compound  symmetry  case  functional  remark  hole conductivity effective mass (directional harmonic mean) [m_0]
MgScGaO4  R3m, rhombohedral  (0001) biaxial strain, ε = -1.6%  LDA  doubtful  1.462